First-principles data

1. O6TiWZn2 (space group R3): r²SCAN+U electron mass (in the ab plane) 2.0 m_e, electron mass (along c) 2.6 m_e
2. Cl6InMgV (space group C2): r²SCAN+U+rVV10 volume 26.3 Å³/atom
3. Mo2Rh4Pt3 (space group C2/m): r2SCAN meta-GGA formation energy -0.22 eV/atom
4. FePd2Te2 (space group Ibam): r2SCAN meta-GGA nearest neighbours (Fe–Fe) 2.40 Å, nearest neighbours (Pd–Te) 2.68 Å
5. Ba5OSe4 (space group I4): r2SCAN meta-GGA r2SCAN gap without the coupling 2.44 eV
6. AsKO2 (space group Pbcm): r2SCAN meta-GGA electron density of states mass 3.6 m_e, effective density of conduction states at 300 K 1.7e+20 per cm³, distance to the next conduction band 0.00 eV, hole mass 7.2 m_e, hole density of states mass 11 m_e, effective density of valence states at 300 K 8.8e+20 per cm³
7. CoMn3Ti4 (space group Pmmm): r2SCAN meta-GGA permittivity at 633 nm (ε1) 3.2, permittivity at 633 nm (ε2) 19
8. Ga2S2Te (space group Cc): r2SCAN meta-GGA mean Bader charge (Ga) 1.11 e, mean Bader charge (Te) -0.41 e, mean Bader charge (S) -0.91 e
9. FInO3Se (space group P-1): r2SCAN meta-GGA energy above hull 0.0 meV/atom, cohesive energy 3.96 eV/atom, density 5.04 g/cm³
10. Co2O12Y5 (space group P1): r²SCAN+U hole mass (at 15° from a) 2.4 m_e, hole mass (at 17° from the normal to the ab plane) 11 m_e, hole mass (at 10° from the normal to the ac plane) 21 m_e
11. C20H28Cd3N2O20 (space group P-1): r²SCAN+rVV10 volume 9.1 Å³/atom
12. SrLa2Mg3 (space group P4/mmm): r2SCAN meta-GGA bulk modulus 29 GPa
13. As2BiLa4Se (space group P2/m): r²SCAN+rVV10 resistivity times mean free path along worst axis 32.7 ×10⁻¹⁶ Ω m²
14. In2Sn5Bi2 (space group C2/m): r²SCAN+rVV10 electrons per atom (filled shells, In 5s) 1.4, band centre from the Fermi level (filled shells, In 5s) -4.64 eV, electrons per atom (filled shells, In 5p) 1.7, band centre from the Fermi level (filled shells, In 5p) -4.19 eV, electrons per atom (filled shells, Sn 5s) 1.7, band centre from the Fermi level (filled shells, Sn 5s) -6.54 eV
15. F9H3Pa (space group Cc): r²SCAN+rVV10 energy above hull 88 meV/atom, cohesive energy 4.24 eV/atom, density 3.83 g/cm³, formation energy with spin-orbit coupling -2.569 eV/atom
16. Pd2Pt8In (space group C2/m): r2SCAN meta-GGA quadrupole coupling size (In) 47.3 MHz, highest NQR line (In) 7.76 MHz
17. CaNi2Sn (space group R-3m), 119Sn Mössbauer spectrum: r2SCAN meta-GGA isomer shift against CaSnO3 or SnO2 (Sn) 1.53 mm/s, quadrupole splitting (Sn) -2.00 mm/s, field gradient Vzz (Sn) 24.1 ×10²¹ V/m², field gradient's asymmetry (Sn) 0.00
18. La2Mg4PdAu (space group Amm2): r2SCAN meta-GGA electrons per atom (filled shells, Au 5d) 9.7, band centre from the Fermi level (filled shells, Au 5d) -5.29 eV
19. Br3I3Mn2 (space group Pm): r²SCAN+U+rVV10 sizes of spin moments (with spin-orbit coupling, Mn) 4.42 μB, sizes of spin moments (with spin-orbit coupling, I) 0.17 μB, net spin moment (with spin-orbit coupling) 8.63 μB per formula unit
20. ordered K0.5Li0.5InI4 (space group P-3): r²SCAN+rVV10 mean Bader basin volume (K) 28.8 Å³, mean Bader basin volume (Li) 4.1 Å³, mean Bader basin volume (In) 21.7 Å³, mean Bader basin volume (I) 51.5 Å³
21. YNbO4 (space group C2/m): r2SCAN meta-GGA distance to the next valence band 0.00 eV
22. CuMnRhSe4 (space group Imma): r2SCAN meta-GGA resistivity times mean free path along worst axis 47.8 ×10⁻¹⁶ Ω m², spin polarisation of current 86 %
23. BiMg2Pd4Sn (space group R-3m): r2SCAN meta-GGA reflectance (450 nm) 47 %, reflectance (550 nm) 43 %, reflectance (633 nm) 46 %, reflectance (650 nm) 47 %
24. Ag9AlS6 (space group P1): r2SCAN meta-GGA elastic constant (C24) 2.9 GPa, elastic constant (C25) -0.9 GPa, elastic constant (C26) 6.1 GPa, elastic constant (C34) -0.6 GPa, elastic constant (C35) 2.5 GPa, elastic constant (C36) 0.2 GPa